With MACE-MPA-0 (machine-learned potential), we obtain for Co3Mn [Pm-3m] (+1% biaxial strain in the (001) plane) an average volume per atom of 11.3 Å^3/atom.
Calculations on ordered Si₀.₅Ge₀.₅ [No. 44] (-2% (001) biaxial strain) with Tersoff (force field) yield an average volume per atom of 20.7 Å^3/atom.
With rev-vdW-DF2, we obtain for In₃GaTe₂Se₂ [No. 156] (+2.4% (0001) biaxial strain) an average volume per atom of 32.8 Å^3/atom.
With PBEsol, we obtain for Co₃Pd₃Sb₂ [No. 99] an average volume per atom of 14.1 Å^3/atom.